Calculated properties

Crystal & Space group & System & Theory & Remark & Result \\
\hline
non-crystalline In–Ga–Zn oxide with [In]:[Ga]:[Zn] = 1:4:1 & - & H atom (neighbours Ga at 1.73 Å (which has 4 O), In at 2.04 Å (5 O); nearest O at 2.60 and 2.83 Å) at an O vacancy holding two H (charge +2; as one H on metal and a hydroxyl; the missing O was bonded to 1 In, 1 Ga and 1 Zn; nearest metals Ga at 2.0 Å, In at 2.2 Å, Zn at 2.2 Å, Ga at 3.2 Å and Ga at 3.8 Å) & LAK on r2SCAN geometries & such values missed their lab check, which had only other elements; a learned potential made the glass & ²H quadrupolar coupling constant (C_Q) 0.056 MHz; asymmetry parameter of the nuclear quadrupole interaction 0.24 \\
Si3Ge in the P-4m2 structure with 4.17% Tl occupancy of the Si sublattice (1.5×10²¹ cm⁻³) & - & chemically ordered alloy, supercell of neutral dopants, mm2 dopant site with 2 Si and 2 Ge nearest neighbors, lattice constants from undoped r2SCAN, SOC not included & HSE06 on r2SCAN geometries & not checked against measurements; another form is close in energy, and other methods may prefer it & number of free holes per dopant atom 1 \\
titanium monosilicide (TiSi) & Pnma, #62 & tantalum impurity atoms dissolved, chemical-potential range limited by precipitation of the pure elements or by vacancies forming spontaneously, without other compounds as competing phases & PBEsol on r2SCAN geometries & not checked against measurements & Ti-rich equilibrium activation enthalpy of interstitial diffusion, with its most stable site as the zero of energy 6.60 eV; Si-rich equilibrium activation enthalpy of interstitial diffusion, with its most stable site as the zero of energy 8.30 eV \\
the second intermediate in the aqueous oxidation of the Si-H bond of Si(SiH3)2(OH)-H (a cluster model of silicon) by H2O2 with HCl & - & 3 further explicit waters, etchant at 1 mol/L, its parts already together, multistep oxidation; at this point: adduct & B3LYP-D4/C-PCM & - & r(Si–H_leaving) 1.477 Å \\
Ru(0001) covered by a quarter monolayer of hcp-hollow O in a (2×2) structure & - & band of the C-C stretch of CH bonded to two C and Pt (mixed with the bend of CH bonded to two C and Pt; the 2nd highest in wavenumber of 3 such; 2 modes per cell) at the reacting site after the step Pt(MeCp)Me3 → Pt(MeCp)Me2* + Me*, simulation cell of 1.0 nm² & rev-vdW-DF2 & the product may have lower forms & average length of the stretching bonds 1.430 Å \\
amorphous As2Se3 & - & one HF molecule, at one cell's lowest site, centred 2.72 Å from the nearest atom of the undisturbed glass, closest contact H to Se 2.17 Å & r2SCAN+rVV10 & not checked against measurements; a learned potential made the glass & incorporation energy relative to the isolated gas species (negative if bound) -0.50 eV; ZPE correction to E_sol 0.05 eV \\
InAlP2 (P-4m2) with Sn on 12.5% of the Al sites (1.4×10²¹ cm⁻³) & - & ordered alloy, periodic array of neutral dopants, at the undoped r2SCAN lattice, no spin-orbit coupling & TASK on r2SCAN geometries & not checked against measurements; its carriers are neither clearly free nor bound & folding-corrected conduction band slope dE/dk relative to the undoped band's, at the energy one electron per dopant would fill up to 0.96; spectral weight of the unfolded conduction band at the hypothetical E_F for n = N_dopant 93 %; tin admixture in the conduction band at the level reached if each dopant gave one electron 11 %; site-projected conduction-band weight (replaced atom, before doping, at the level reached with one electron per dopant) 2.5 % \\
β-Si3N4(0001) with surface group densities of 6.0 nm⁻² for NH2 and 6.0 nm⁻² for NH & - & etch step (*N)2(*NH)SiCl + HF(g) → (*N)(*NH)SiClF + *NH (HF breaking the Si-N back bond (to *N)), in-plane cell area of 1.50 nm² & HSE06-D3(BJ)//r2SCAN+rVV10 with a CCSD(T) cluster correction & not checked against measurements & E_ads = E(surface + reactant) − E(surface) − E(reactant) -0.75 eV; relative energy of the product (separated reactants = 0) 0.30 eV \\